Simulation summary

Calculations on CaAu$_2$ (P6/mmm, no. 191) with r2SCAN yield a crystallographic density D$_x$ of 10.63 g cm⁻³, a nearest-neighbor distance averaged over all atoms of 2.889 Å, an a-axis lattice constant of 4.700 Å, a lattice parameter c of 3.545 Å and a ⟨d⟩ from the Ca site to its 12 NNs of 3.241 Å.